First-principles data

| crystal | system | functional | remark | result |
|---|---|---|---|---|
| Hf0.5Zr0.5O2 (polar orthorhombic Pca2₁) doped with Sb on 6.25% of the cation sublattice and charge-balanced by vacancies on 1.56% of O sites | stress-free, one quasi-random Hf15Zr15Sb2O63 cell, lowest unconstrained path found for polarization reversal in 32 formula units | LDA | not checked against measurements | ferroelectric switching energy barrier 44.2 meV per formula unit |
| wurtzite-structure AlN | stress-free, lowest unconstrained path found for polarization reversal in 48 formula units | r2SCAN | not checked against measurements | ferroelectric switching energy barrier 91.4 meV per formula unit |
| wz-Al0.83Sc0.17N with a cation-site Gd concentration of 4.17% | stress-free, one quasi-random Al38Sc8Gd2N48 cell, uniform polarization reversal through the layered hexagonal structure | LDA | not checked against measurements | ferroelectric switching energy barrier 128.1 meV per formula unit; reaction energy of polarization switching, E_final − E_initial, without dopant rearrangement 0.8 meV per formula unit |
| polar orthorhombic (Pca21) Hf0.5Zr0.5O2 with Lu on 6.25% of the cation sites and compensating vacancies on 1.56% of the O sites | stress-free, one quasi-random Hf15Zr15Lu2O63 cell, uniform polarization reversal with the polar and spacer layers swapping roles | PBEsol | not checked against measurements | ferroelectric switching energy barrier 48.2 meV per formula unit; reaction energy of polarization switching, E_final − E_initial, without dopant rearrangement 14.7 meV per formula unit; spontaneous polarization P_s (half the switched charge along c) 49.7 μC cm⁻² |
| polar o-Hf0.5Zr0.5O2 co-doped on the cation sublattice with Al (6.25%) and Ta (6.25%) | stress-free, one quasi-random Hf14Zr14Al2Ta2O64 cell, uniform polarization reversal with oxygen crossing the cation planes, through Pbcm | r²SCAN+rVV10 | not checked against measurements | ferroelectric switching energy barrier 143.3 meV per formula unit; reaction energy of polarization switching, E_final − E_initial, without dopant rearrangement 3.3 meV per formula unit; spontaneous polarization P_s (half the switched charge along c) 74.1 μC cm⁻² |
| wurtzite AlN with 8.33% Zn and 8.33% Si on the cation sublattice | stress-free, one quasi-random Al40Zn4Si4N48 cell, lowest unconstrained path found for polarization reversal in 48 formula units | r2SCAN | not checked against measurements | ferroelectric switching energy barrier 86.5 meV per formula unit |
| wz-Al0.75Sc0.25N with a cation-site La concentration of 12.5% | stress-free, one quasi-random Al30Sc12La6N48 cell, uniform polarization reversal through the layered hexagonal structure | LDA | not checked against measurements | ferroelectric switching energy barrier 125.4 meV per formula unit; reaction energy of polarization switching, E_final − E_initial, without dopant rearrangement 17.6 meV per formula unit; spontaneous polarization P_s (half the switched charge along c) 106.7 μC cm⁻² |
| wz-AlN with a cation-site Sc concentration of 50% | (0001) film at 0% biaxial strain, one quasi-random Al24Sc24N48 cell, uniform polarization reversal through the layered hexagonal structure | r²SCAN+rVV10 | not checked against measurements | ferroelectric switching energy barrier 76.8 meV per formula unit; reaction energy of polarization switching, E_final − E_initial, without dopant rearrangement 2.0 meV per formula unit |
| polar orthorhombic (Pca21) HfO2 with Al on 6.25% of the cation sites, Ce on 3.12% of the cation sites and compensating vacancies on 1.56% of the O sites | stress-free, one quasi-random Hf29Al2CeO63 cell, uniform polarization reversal with the polar and spacer layers swapping roles | HSE06 on r²SCAN+rVV10 geometries | not checked against measurements; may be too low, as this method's own top may lie elsewhere; another path to the same state is lower | ferroelectric switching energy barrier 40.6 meV per formula unit |
| wurtzite GaN with B on 8.33% of the cation sites | stress-free, one quasi-random Ga44B4N48 cell, uniform polarization reversal through the layered hexagonal structure | HSE06 on r²SCAN+rVV10 geometries | not checked against measurements | ferroelectric switching energy barrier 432.1 meV per formula unit |
| wurtzite GaN with 12.5% Mg and 12.5% Zr on the cation sublattice | stress-free, one quasi-random Ga36Mg6Zr6N48 cell, uniform polarization reversal through the layered hexagonal structure | PBEsol | not checked against measurements | ferroelectric switching energy barrier 256.0 meV per formula unit; reaction energy of polarization switching, E_final − E_initial, without dopant rearrangement -2.4 meV per formula unit; spontaneous polarization P_s (half the switched charge along c) 121.7 μC cm⁻² |
| Hf0.5Zr0.5O2 (polar orthorhombic Pca2₁) doped with Ga on 6.25% of the cation sublattice and charge-balanced by vacancies on 1.56% of O sites | (111) film at -1% biaxial strain, one quasi-random Hf15Zr15Ga2O63 cell, lowest unconstrained path found for polarization reversal in 32 formula units | LDA | not checked against measurements | ferroelectric switching energy barrier 24.5 meV per formula unit |
| wz-AlN with a cation-site Gd concentration of 16.7% | (0001) film at +1% biaxial strain, one quasi-random Al40Gd8N48 cell, uniform polarization reversal through the layered hexagonal structure | r2SCAN | not checked against measurements | ferroelectric switching energy barrier 371.2 meV per formula unit; reaction energy of polarization switching, E_final − E_initial, without dopant rearrangement 5.9 meV per formula unit |
| wz-ZnO with a cation-site Mg concentration of 66.7% | (0001) film at -3% biaxial strain, one quasi-random Mg32Zn16O48 cell, lowest unconstrained path found for polarization reversal in 48 formula units | r2SCAN | not checked against measurements | ferroelectric switching energy barrier 66.9 meV per formula unit |
| wz-GaN with a cation-site La concentration of 16.7% | stress-free, one quasi-random Ga40La8N48 cell, uniform polarization reversal through the layered hexagonal structure | r2SCAN | not checked against measurements | ferroelectric switching energy barrier 400.2 meV per formula unit; reaction energy of polarization switching, E_final − E_initial, without dopant rearrangement 9.4 meV per formula unit; spontaneous polarization P_s (half the switched charge along c) 119.5 μC cm⁻² |
| wurtzite-type Zn0.67Mg0.33O containing Sn at 2.08% of cation sites and charge-balancing cation vacancies at 2.08% of cation sites | stress-free, one quasi-random Zn30Mg16SnO48 cell, lowest unconstrained path found for polarization reversal in 48 formula units | PBEsol | not checked against measurements | ferroelectric switching energy barrier 27.7 meV per formula unit |
| ferroelectric Pca21-phase HfO2 with uncompensated V_O (1.56% of O sites) | (111) film at 0% biaxial strain, Hf32O63 cell, lowest unconstrained path found for polarization reversal in 32 formula units | PBEsol | not checked against measurements; a path that begins at a vacancy wasn't tried | ferroelectric switching energy barrier 52.2 meV per formula unit |
| wurtzite-type AlN with boron on 8.33% of the cation sites, segregated to every second (0001) plane | stress-free, Al44B4N48 cell, uniform polarization reversal through the layered hexagonal structure | r²SCAN+rVV10 | not checked against measurements | ferroelectric switching energy barrier 263.9 meV per formula unit; reaction energy of polarization switching, E_final − E_initial, without dopant rearrangement 0.0 meV per formula unit |
| Hf0.5Zr0.5O2 (polar orthorhombic Pca2₁) doped with Gd on 6.25% of the cation sublattice and charge-balanced by vacancies on 1.56% of O sites | (111) film at -1% biaxial strain, one quasi-random Hf15Zr15Gd2O63 cell, uniform polarization reversal with the polar and spacer layers swapping roles | HSE06 on r²SCAN+rVV10 geometries | not checked against measurements | ferroelectric switching energy barrier 45.7 meV per formula unit |
| wz-AlN with a cation-site B concentration of 4.17% | (0001) film at +3% biaxial strain, one quasi-random Al46B2N48 cell, lowest unconstrained path found for polarization reversal in 48 formula units | r2SCAN | not checked against measurements | ferroelectric switching energy barrier 72.4 meV per formula unit |
| wurtzite AlN with 4.17% Mg and 2.08% V on the cation sublattice | stress-free, one quasi-random Al45Mg2VN48 cell, uniform polarization reversal through the layered hexagonal structure | LDA | not checked against measurements | ferroelectric switching energy barrier 162.7 meV per formula unit; reaction energy of polarization switching, E_final − E_initial, without dopant rearrangement 0.8 meV per formula unit; spontaneous polarization P_s (half the switched charge along c) 134.4 μC cm⁻² |
| polar orthorhombic (Pca21) Hf0.5Zr0.5O2 with Ce on 3.12% of the cation sites | stress-free, one quasi-random Zr16Hf15CeO64 cell, lowest unconstrained path found for polarization reversal in 32 formula units | r2SCAN | not checked against measurements; its saddle is one of uniform reversal | ferroelectric switching energy barrier 53.9 meV per formula unit |
| wz-Al0.75Sc0.25N with a cation-site Y concentration of 16.7% | (0001) film at +3% biaxial strain, one quasi-random Al28Sc12Y8N48 cell, lowest unconstrained path found for polarization reversal in 48 formula units | r²SCAN+rVV10 | not checked against measurements | ferroelectric switching energy barrier 32.4 meV per formula unit |
| wz-GaN with a cation-site Sc concentration of 33.3% | (0001) film at -2% biaxial strain, one quasi-random Ga32Sc16N48 cell, uniform polarization reversal through the layered hexagonal structure | PBEsol | not checked against measurements | ferroelectric switching energy barrier 425.0 meV per formula unit; reaction energy of polarization switching, E_final − E_initial, without dopant rearrangement 0.6 meV per formula unit |
| Hf0.5Zr0.5O2 (polar orthorhombic Pca2₁) doped with Ba on 3.12% of the cation sublattice and charge-balanced by vacancies on 1.56% of O sites | stress-free, one quasi-random Zr16Hf15BaO63 cell, uniform polarization reversal with the polar and spacer layers swapping roles | HSE06 on r²SCAN+rVV10 geometries | not checked against measurements | ferroelectric switching energy barrier 59.2 meV per formula unit |
| polar orthorhombic (Pca21) ZrO2 with Ba on 3.12% of the cation sites and compensating vacancies on 1.56% of the O sites | (111) film at +2% biaxial strain, one quasi-random Zr31BaO63 cell, lowest unconstrained path found for polarization reversal in 32 formula units | LDA | not checked against measurements | ferroelectric switching energy barrier 30.2 meV per formula unit |
| polar orthorhombic (Pca21) HfO2 with La on 12.5% of the cation sites and F on 6.25% of the anion sites | stress-free, one quasi-random Hf28La4O60F4 cell, uniform polarization reversal with the polar and spacer layers swapping roles | r2SCAN | not checked against measurements; another path to the same state is lower | ferroelectric switching energy barrier 71.9 meV per formula unit |
| polar o-ZrO2 co-doped on the cation sublattice with Ga (3.12%) and Ta (3.12%) | stress-free, one quasi-random Zr30GaTaO64 cell, uniform polarization reversal with oxygen crossing the cation planes, through Pbcm | r2SCAN | not checked against measurements | ferroelectric switching energy barrier 140.7 meV per formula unit; reaction energy of polarization switching, E_final − E_initial, without dopant rearrangement -1.1 meV per formula unit; spontaneous polarization P_s (half the switched charge along c) 71.1 μC cm⁻² |
| polar orthorhombic (Pca21) Hf0.5Zr0.5O2 with Al on 12.5% of the cation sites and F on 6.25% of the anion sites | stress-free, one quasi-random Hf14Zr14Al4O60F4 cell, lowest unconstrained path found for polarization reversal in 32 formula units | r2SCAN | not checked against measurements; a more distorted form of the stress-free polar phase is lower | ferroelectric switching energy barrier 38.8 meV per formula unit |
| wurtzite AlN with 8.33% Mg and 4.17% Ta on the cation sublattice | stress-free, one quasi-random Al42Mg4Ta2N48 cell, uniform polarization reversal through the layered hexagonal structure | PBEsol | not checked against measurements | ferroelectric switching energy barrier 145.2 meV per formula unit; reaction energy of polarization switching, E_final − E_initial, without dopant rearrangement 3.2 meV per formula unit; spontaneous polarization P_s (half the switched charge along c) 128.9 μC cm⁻² |
| polar orthorhombic (Pca21) HfO2 | (001) film at -3% biaxial strain, uniform polarization reversal with oxygen crossing the cation planes, through Pbcm | HSE06 on r²SCAN+rVV10 geometries | not checked against measurements | ferroelectric switching energy barrier 175.1 meV per formula unit |
| wurtzite AlN with 4.17% Mg and 4.17% Si on the cation sublattice | stress-free, one quasi-random Al44Mg2Si2N48 cell, uniform polarization reversal through the layered hexagonal structure | r2SCAN | not checked against measurements | ferroelectric switching energy barrier 240.5 meV per formula unit; reaction energy of polarization switching, E_final − E_initial, without dopant rearrangement 0.9 meV per formula unit; spontaneous polarization P_s (half the switched charge along c) 134.8 μC cm⁻² |